ωB97M-V//ωB97X-D3(BJ) predicts that gaseous GaMe(NH2) (name: amido(methyl)gallium) (remark: not checked against measurements) has a vertical ionization energy of 7.46 eV, an adiabatic ionization energy of 6.23 eV, a vertical electron affinity of 0.72 eV, an adiabatic electron affinity of 1.17 eV and an anion vertical detachment energy of 1.46 eV.
B2GP-PLYP-D3(BJ)//ωB97X-D3(BJ) predicts that gaseous ZrCl2(NH2)2 (name: diamidodichlorozirconium) (remark: not checked against measurements) has a vertical ionization energy of 9.86 eV, an adiabatic ionization energy of 9.12 eV, an adiabatic electron affinity of 0.41 eV and an anion vertical detachment energy of 0.99 eV.
ωB97M-V//ωB97X-D3(BJ) predicts that gaseous IrCp(CO)(NCMe) (name: (acetonitrile)(carbonyl)(cyclopentadienyl)iridium) (remark: not checked against measurements) has a vertical ionization energy of 6.12 eV, an adiabatic ionization energy of 5.94 eV, an adiabatic electron affinity (the anion is in loosely held pieces) of 0.51 eV and an anion vertical detachment energy (the anion is in loosely held pieces) of 2.21 eV.
CCSD(T)//ωB97X-D3(BJ) gives gaseous CuCl(N2) (name: chloro(dinitrogen)copper) (remark: not checked against measurements) a vertical ionization energy of 10.01 eV, an adiabatic ionization energy of 10.05 eV, a vertical electron affinity of -0.10 eV, an adiabatic electron affinity of 0.34 eV and an anion vertical detachment energy of 0.91 eV.
PBE0-D3(BJ)//ωB97X-D3(BJ) predicts that gaseous ZrOF (name: fluorooxozirconium) (remark: not checked against measurements) has a vertical ionization energy of 7.31 eV, an adiabatic ionization energy of 7.21 eV, a vertical electron affinity of 1.31 eV, an adiabatic electron affinity of 1.33 eV and an anion vertical detachment energy of 1.38 eV.
CCSD(T)//ωB97X-D3(BJ) gives gaseous CFBr2I (name: dibromofluoroiodomethane) a vertical ionization energy of 9.84 eV and an adiabatic ionization energy of 9.73 eV.
r2SCAN-D4//ωB97X-D3(BJ) gives gaseous PH2(vinyl) (name: vinylphosphine) (remark: not checked against measurements) a vertical ionization energy of 9.57 eV and an adiabatic ionization energy of 8.44 eV.
ωB97M-V//ωB97X-D3(BJ) predicts that gaseous MoF5 (name: molybdenum pentafluoride) (remark: not checked against measurements) has a vertical ionization energy of 10.62 eV, an adiabatic ionization energy of 10.23 eV, a vertical electron affinity of 2.66 eV, an adiabatic electron affinity of 3.35 eV and an anion vertical detachment energy of 3.94 eV.
PBE0-D3(BJ)//ωB97X-D3(BJ) predicts that gaseous HfOBr2 (name: dibromooxohafnium) (remark: not checked against measurements) has a vertical ionization energy of 10.41 eV, an adiabatic ionization energy of 10.00 eV, a vertical electron affinity of 2.17 eV, an adiabatic electron affinity of 2.22 eV and an anion vertical detachment energy of 2.38 eV.
ωB97M-V//ωB97X-D3(BJ) gives gaseous WHF4 (name: tetrafluorohydridotungsten) (remark: not checked against measurements) a vertical ionization energy of 9.69 eV, an adiabatic ionization energy of 9.05 eV, a vertical electron affinity of 1.63 eV, an adiabatic electron affinity of 2.37 eV and an anion vertical detachment energy of 2.94 eV.
B2GP-PLYP-D3(BJ)//ωB97X-D3(BJ) predicts that gaseous YI2(OH) (name: hydroxodiiodoyttrium) (remark: not checked against measurements) has a vertical ionization energy of 9.25 eV, an adiabatic ionization energy (the cation is rearranged) of 8.68 eV and an adiabatic electron affinity of 1.27 eV.
r2SCAN-D4//ωB97X-D3(BJ) predicts that gaseous GaF (name: gallium monofluoride) (remark: this method's mean absolute error is over its lab check's limit) has a vertical ionization energy of 10.56 eV.
PBE0-D3(BJ)//ωB97X-D3(BJ) gives gaseous SiMe(OSiH3) (name: methyl(siloxo)silicon) (remark: not checked against measurements) a vertical ionization energy of 8.28 eV, an adiabatic ionization energy of 7.75 eV, a vertical electron affinity of 0.27 eV, an adiabatic electron affinity of 0.50 eV and an anion vertical detachment energy of 0.75 eV.
PBE0-D3(BJ)//ωB97X-D3(BJ) gives gaseous RuO2Br (name: bromodioxoruthenium) (remark: not checked against measurements) a vertical ionization energy of 10.19 eV, a vertical electron affinity of 3.03 eV, an adiabatic electron affinity of 3.27 eV and an anion vertical detachment energy of 3.41 eV.
ωB97M-V//ωB97X-D3(BJ) predicts that gaseous GaMe2(iPr) (name: isopropyldimethylgallium) has a vertical ionization energy of 8.72 eV.
PBE0-D3(BJ)//ωB97X-D3(BJ) predicts that gaseous MoBr3 (name: molybdenum tribromide) (remark: not checked against measurements) has a vertical ionization energy of 8.78 eV, an adiabatic ionization energy of 8.64 eV, a vertical electron affinity of 2.04 eV, an adiabatic electron affinity of 2.63 eV and an anion vertical detachment energy of 3.16 eV.
ωB97M-V//ωB97X-D3(BJ) gives gaseous Si(OH)2(OEt) (name: ethoxodihydroxosilicon) (remark: not checked against measurements) a vertical ionization energy of 7.79 eV, an adiabatic ionization energy of 6.24 eV, a vertical electron affinity of 0.67 eV, an adiabatic electron affinity of 1.50 eV and an anion vertical detachment energy of 2.43 eV.
ωB97M-V//ωB97X-D3(BJ) predicts that gaseous SnOCl (name: chlorooxotin) (remark: not checked against measurements) has a vertical ionization energy of 10.25 eV, an adiabatic ionization energy (the cation is rearranged) of 8.66 eV, a vertical electron affinity of 2.72 eV, an adiabatic electron affinity of 3.17 eV and an anion vertical detachment energy of 3.53 eV.
r2SCAN-D4//ωB97X-D3(BJ) predicts that gaseous TeH(SiMe3) (name: hydrido(trimethylsilyl)tellurium) (remark: not checked against measurements) has a vertical ionization energy of 8.07 eV and an adiabatic ionization energy of 7.85 eV.
ωB97M-V//ωB97X-D3(BJ) gives gaseous As(NCO)3 (name: tris(isocyanato)arsine) (remark: not checked against measurements) a vertical ionization energy of 10.59 eV, an adiabatic ionization energy of 9.94 eV, an adiabatic electron affinity of 1.65 eV and an anion vertical detachment energy of 3.93 eV.
B2GP-PLYP-D3(BJ)//ωB97X-D3(BJ) gives gaseous WF5(SMe) (name: pentafluoro(methanethiolato)tungsten) (remark: not checked against measurements) a vertical ionization energy of 10.38 eV, an adiabatic ionization energy of 9.44 eV, a vertical electron affinity of 2.48 eV, an adiabatic electron affinity of 3.00 eV and an anion vertical detachment energy of 3.32 eV.
ωB97M-V//ωB97X-D3(BJ) gives gaseous In(OiPr) (name: isopropoxoindium) (remark: not checked against measurements) a vertical ionization energy of 8.54 eV, an adiabatic ionization energy of 8.18 eV, an adiabatic electron affinity of 0.18 eV and an anion vertical detachment energy of 0.24 eV.
ωB97M-V//ωB97X-D3(BJ) predicts that gaseous Br2 (name: bromine) has a vertical ionization energy of 10.44 eV and an adiabatic ionization energy of 10.36 eV.
r2SCAN-D4//ωB97X-D3(BJ) predicts that gaseous SMe (name: methanethiyl radical) (remark: not checked against measurements) has a vertical ionization energy of 9.15 eV, a vertical electron affinity of 1.65 eV and an anion vertical detachment energy of 1.73 eV.